Simulation summary

The (10-10) facet of hexagonal intermetallic LaCuIn in P-62m (12.9 Å film) was studied in r2SCAN, where its DOS within ~0.2 eV of EF equals 0.741 states/eV per atom. tetragonal intermetallic ZrTiZnGa in I-4m2 was studied in HSE06, where its DOS within ~0.2 eV of EF equals 0.620 states/eV per atom and its mean carrier speed at the Fermi energy equals 3.770 10⁵ m/s. Within MS0, tetragonal intermetallic SrHfPt in P4/nmm is found to have a DOS within ~0.2 eV of EF of 0.819 states/eV per atom. Within HSE06, the (110) surface of MgRuRhSi in F-43m (6.3 Å film) (remark: doubtful) is found to have a DOS within ~0.2 eV of EF of 0.339 states/eV per atom. The (100) facet of tetragonal YNi4Sb2 (yttrium nickel antimonide) in P4_2/mnm (7.4 Å film) was studied in r2SCAN, where its DOS within ~0.2 eV of EF equals 1.205 states/eV per atom. Within r2SCAN+rVV10, the (110) facet of cubic intermetallic ZrRuFeSn in F-43m (8.9 Å film) is found to have a DOS within ~0.2 eV of EF of 0.621 states/eV per atom, a DOS spin polarization near EF of -2.27 % and a largest single-site spin moment (m_max) of 2.724 μB. The (110) facet of monoclinic In2Te (indium telluride) in C2/m (12.4 Å film) was studied in rMS-RPBEl, where its DOS within ~0.2 eV of EF equals 0.343 states/eV per atom. tetragonal CeNi2As2 (cerium nickel arsenide) in P4/nmm was studied in r2SCAN, where its DOS within ~0.2 eV of EF equals 1.186 states/eV per atom. Within r2SCAN+SOC, the (110) facet of tetragonal intermetallic Au3Ag2 in I4/mmm (4.0 Å film) is found to have a DOS within ~0.2 eV of EF of 0.233 states/eV per atom. Within r2SCAN, the (100) facet of triclinic BaCu8P4 (barium copper phosphide) in P-1 (15.1 Å film) is found to have a DOS within ~0.2 eV of EF of 0.317 states/eV per atom. tetragonal intermetallic Pd2Cu in I4/mmm was studied in PBEsol, where its DOS within ~0.2 eV of EF equals 1.268 states/eV per atom and its mean carrier speed at the Fermi energy equals 3.050 10⁵ m/s. Within r2SCAN, rhombohedral ordered Ta0.5Nb0.5C in R3m is found to have a DOS within ~0.2 eV of EF of 0.085 states/eV per atom. Within PBEsol, the (11-20) facet of trigonal intermetallic VWAl in P3m1 (6.5 Å film) is found to have a DOS within ~0.2 eV of EF of 1.002 states/eV per atom. tetragonal intermetallic Ta7Mo in I4/mmm was studied in LDA, where its DOS within ~0.2 eV of EF equals 1.209 states/eV per atom. The (100) surface of Sc2MnRh3 in Cmmm (4.4 Å film) was studied in LDA, where its DOS within ~0.2 eV of EF equals 0.596 states/eV per atom, its DOS spin polarization near EF equals -0.72 % and its largest single-site spin moment (m_max) equals 3.950 μB. Within PBEsol, the (11-20) facet of rhombohedral Nb2AuC (niobium gold carbide) in R3m (7.8 Å film) is found to have a DOS within ~0.2 eV of EF of 0.722 states/eV per atom. Within MS-PBEl, the (110) facet of tetragonal intermetallic ZrAg2In in P4mm (4.5 Å film) is found to have a DOS within ~0.2 eV of EF of 0.909 states/eV per atom. The (001) facet of tetragonal BaPt4Si4 (barium platinum silicide) in I4/m (9.2 Å film) was studied in MS0, where its DOS within ~0.2 eV of EF equals 0.369 states/eV per atom. Within PBEsol, the (010) surface of Mg2Y3Au3In in Amm2 (6.5 Å film) is found to have a DOS within ~0.2 eV of EF of 0.985 states/eV per atom. The (100) facet of tetragonal LaCoGe3 (lanthanum cobalt germanide) in I4mm (6.5 Å film) was studied in r2SCAN+rVV10, where its DOS within ~0.2 eV of EF equals 0.471 states/eV per atom. The (100) facet of orthorhombic dicalcium cuprate in Immm (9.7 Å film) was studied in PBEsol, where its DOS within ~0.2 eV of EF equals 0.211 states/eV per atom. Within GAM, the (110) facet of cubic intermetallic TiMnFeAl in F-43m (4.1 Å film) (remark: doubtful) is found to have a DOS within ~0.2 eV of EF of 0.720 states/eV per atom, a DOS spin polarization near EF of -57.46 % and a largest single-site spin moment (m_max) of 3.050 μB. Within r2SCAN+SOC, the (100) facet of tetragonal Ti2IrGe2 (titanium iridium germanide) in P4/mnc (12.8 Å film) is found to have a DOS within ~0.2 eV of EF of 0.576 states/eV per atom. Within r2SCAN, the (11-20) surface of C40 VSi2 in P6422 (5.3 Å film) is found to have a DOS within ~0.2 eV of EF of 0.659 states/eV per atom. The (10-11) facet of trigonal intermetallic Ti2V4W3 in P-3m1 (10.2 Å film) was studied in vdW-DF-C09, where its DOS within ~0.2 eV of EF equals 1.310 states/eV per atom, its DOS spin polarization near EF equals 0.02 % and its largest single-site spin moment (m_max) equals 1.862 μB. The (100) surface of YMnSiN in P4/nmm (5.4 Å film) was studied in HSE06, where its DOS within ~0.2 eV of EF equals 0.282 states/eV per atom, its DOS spin polarization near EF equals 43.70 % and its largest single-site spin moment (m_max) equals 3.640 μB. Within mBEEF, the (100) facet of tetragonal BaZn2AsSb in P4/nmm (9.7 Å film) (remark: doubtful) is found to have a DOS within ~0.2 eV of EF of 0.303 states/eV per atom. Within PBEsol, a (10-10) slab of Ca2Au6Sb (calcium gold antimonide) (about 11 Å thick (on the ordered crystal's own axes)) is found to have a DOS within ~0.2 eV of EF of 0.345 states/eV per atom. A 2D form of monoclinic HfSnS2Te2 in P2/m (2 layers) was studied in HSE06+D3(BJ), where its DOS within ~0.2 eV of EF equals 0.102 states/eV per atom. CaPtCuGa2 in I-4m2 was studied in BEEF-vdW, where its DOS within ~0.2 eV of EF equals 0.499 states/eV per atom. hexagonal Sc3CuZn3Si2 (scandium copper zinc silicide) in P-62m was studied in BEEF-vdW, where its DOS within ~0.2 eV of EF equals 0.296 states/eV per atom. A sheet of TiSn2S2Se4 in C2/m (2 layers) was studied in LDA, where its DOS within ~0.2 eV of EF equals 0.211 states/eV per atom.